First-principles data

Within r2SCAN+rVV10, SrMn$_2$O$_4$ [P2$_1$/m] is found to have an enthalpy of formation of -2.4 eV/atom.
Li$_4$NiN$_2$ [Immm] was studied in r²SCAN, where its enthalpy of formation equals -0.4 eV/atom.
Within r2SCAN+U+rVV10, MgCoWCl$_7$ [P2/c] is found to have an enthalpy of formation of -1.4 eV/atom.
Within r2SCAN+rVV10, KScTe$_2$ [R$\bar{3}$m] is found to have an enthalpy of formation of -1.5 eV/atom.
KTlRuF6 [I-4m2] was studied in r²SCAN, where its enthalpy of formation equals -2.3 eV/atom.
Within r²SCAN, HgAl$_2$S$_4$ [Fd$\bar{3}$m] is found to have an enthalpy of formation of -1.0 eV/atom.
Within r²SCAN, Sr4CrOsTc2O12 [P21] is found to have an enthalpy of formation of -2.4 eV/atom.
Cs$_2$PbF$_6$ [P$\bar{3}$m1] was studied in HSE06, where its enthalpy of formation equals -2.5 eV/atom.
Within r2SCAN+U, CaCoO$_3$ [P2$_1$/c] is found to have an enthalpy of formation of -1.9 eV/atom.
Within GGA-PBE, LuYBi2 [R-3m] is found to have an enthalpy of formation of -0.8 eV/atom.
orthorhombic PdSe$_2$ was studied in optB88-vdW, where its enthalpy of formation equals -0.3 eV/atom.
Within r²SCAN, AgF [C2/c] is found to have an enthalpy of formation of -1.1 eV/atom. In the lab, AgF (rock salt (B1), Fm-3m) shows a formation enthalpy of -204.6 kJ/mol, or -1.06 eV/atom (298.15 K).
Within r²SCAN, Ru$_2$VGa [P4/mmm] is found to have an enthalpy of formation of -0.5 eV/atom.
RuRh$_2$PtAl$_4$ [I4/mmm] was studied in r²SCAN, where its enthalpy of formation equals -1.1 eV/atom.
HfTiCN [R3m] was studied in r²SCAN, where its enthalpy of formation equals -1.5 eV/atom.
Within r²SCAN, AlSi$_2$P$_5$ [Cc] is found to have an enthalpy of formation of -0.3 eV/atom.
LuPaRh$_2$ [P2$_1$/m] was studied in r²SCAN, where its enthalpy of formation equals -0.9 eV/atom.
Within r²SCAN, orthorhombic ReCoO4 [Cmmm, #65] is found to have an enthalpy of formation of -1.5 eV/atom.
Zn4TlAs3 [Amm2] was studied in r²SCAN, where its enthalpy of formation equals -0.2 eV/atom.
Mg$_2$GeO$_3$(TeO$_3$) [R$\bar{3}$] was studied in r2SCAN+rVV10, where its enthalpy of formation equals -2.1 eV/atom.
LaTiO$_3$ [Imma] was studied in r²SCAN, where its enthalpy of formation equals -3.5 eV/atom.
Within r²SCAN, AcMn$_2$As$_2$ [I4/mmm] is found to have an enthalpy of formation of -0.9 eV/atom.
Within r²SCAN, ScMgAlC$_2$ [P3m1] is found to have an enthalpy of formation of -0.3 eV/atom.
CsScO$_2$ [P6$_3$/mmc] was studied in HSE06, where its enthalpy of formation equals -2.6 eV/atom.
Cu$_2$B$_2$SeS$_3$ [C2] was studied in r2SCAN+rVV10, where its enthalpy of formation equals -0.4 eV/atom.
Within vdW-DF-cx, TlBSe$_2$S [Cc] is found to have an enthalpy of formation of -0.3 eV/atom.
Within GGA-PBEsol, Tl6UO12 [R-3] is found to have an enthalpy of formation of -1.2 eV/atom.
Ba$_2$MnTeO$_6$ [Fm$\bar{3}$m] was studied in r²SCAN, where its enthalpy of formation equals -2.3 eV/atom.
Li$_3$YNiSi$_2$ [P4/nmm] was studied in GGA-PBE, where its enthalpy of formation equals -0.5 eV/atom.
Within r²SCAN, LaNiB4 [Cmmm] is found to have an enthalpy of formation of -0.4 eV/atom.
Within r2SCAN+D4, PH$_3$S [P$\bar{1}$] is found to have an enthalpy of formation of -0.1 eV/atom.
Within r²SCAN, NaScSi2O6 [C2/c] is found to have an enthalpy of formation of -3.2 eV/atom.